We ran GGA-PBE on HgSe2 (Pa-3, cubic) (remark: without LO-TO splitting) and found that its maximum zone-center phonon frequency (no LO-TO splitting) is 252 1/cm.
We ran GGA-PBEsol on In2O (Pn-3m, cubic) (remark: without LO-TO splitting) and found that its maximum zone-center phonon frequency (no LO-TO splitting) is 317 1/cm.
When RbLaPdO3 (Imm2, orthorhombic) is calculated with MACE-MPA-0 (machine-learned potential) (remark: without LO-TO splitting), the maximum zone-center phonon frequency (no LO-TO splitting) is 505 1/cm.
We ran MACE-MPA-0 (machine-learned potential) on CoAgAl2 (P3m1, trigonal) (remark: without LO-TO splitting) and found that its maximum zone-center phonon frequency (no LO-TO splitting) is 292 1/cm.
When MgW (Cmmm, orthorhombic) ((001) in-plane biaxial strain of +0.75%) is calculated with PET-OMAD-S (machine-learned potential) (remark: without LO-TO splitting), the maximum zone-center phonon frequency (no LO-TO splitting) is 286 1/cm.
When BaI2 (Pnma, orthorhombic) is calculated with PET-OMat-S+D3(BJ) (machine-learned potential) (remark: without LO-TO splitting), the maximum zone-center phonon frequency (no LO-TO splitting) is 110 1/cm.
We ran PET-OMAD-S+D3(BJ) (machine-learned potential) on alpha-TiNBr ((001) in-plane biaxial strain of -1.5%) (remark: without LO-TO splitting) and found that its maximum zone-center phonon frequency (no LO-TO splitting) is 683 1/cm.
We ran GGA-PBEsol on lonsdaleite (C) (P6_3/mmc, hexagonal) ((0001) in-plane biaxial strain of -2%) (remark: without LO-TO splitting) and found that its maximum zone-center phonon frequency (no LO-TO splitting) is 1384 1/cm. When unstrained C (diamond, Fd-3m) is measured, the highest zone-centre phonon is 1332 cm⁻¹ (single crystal, Raman).
We ran GGA-PBEsol on TiTa (Cmmm) (-2.4% uniaxial strain along [100], other dimensions held) (remark: without LO-TO splitting) and found that its maximum zone-center phonon frequency (no LO-TO splitting) is 169 1/cm.
When a 2D slab of LiAlCl4 (at the lattice parameters of LiGaCl4) is calculated with SevenNet-l3i5 (machine-learned potential) (remark: without LO-TO splitting), the maximum zone-center phonon frequency (no LO-TO splitting) is 455 1/cm.
We ran WC on PbCd2SSe2 (P-3m1, trigonal) ((0001) in-plane biaxial strain of +3.6%) (remark: without LO-TO splitting) and found that its maximum zone-center phonon frequency (no LO-TO splitting) is 201 1/cm.
We ran SevenNet-l3i5 (machine-learned potential) on CuCoAl2 (P4/mmm) (remark: doubtful: it relaxed to a cell whose proportions differ from the given one's by over 8%; without LO-TO splitting) and found that its maximum zone-center phonon frequency (no LO-TO splitting) is 320 1/cm.
We ran SevenNet-0+D3(BJ) (machine-learned potential) on a 2D slab of CdCl2 (in-plane uniaxial ε = +2%, ⊥ shortest lattice translation) (remark: without LO-TO splitting) and found that its maximum zone-center phonon frequency (no LO-TO splitting) is 200 1/cm.
When MgIrP2 (R3m) is calculated with SevenNet-l3i5 (machine-learned potential) (remark: without LO-TO splitting), the maximum zone-center phonon frequency (no LO-TO splitting) is 448 1/cm.
We ran r²SCAN on wurtzite MgTe (P63mc) (remark: without LO-TO splitting) and found that its maximum zone-center phonon frequency (no LO-TO splitting) is 266 1/cm.
When Ca2SnTiO6 (Pmm2, orthorhombic) is calculated with SevenNet-l3i5 (machine-learned potential) (remark: without LO-TO splitting), the maximum zone-center phonon frequency (no LO-TO splitting) is 751 1/cm.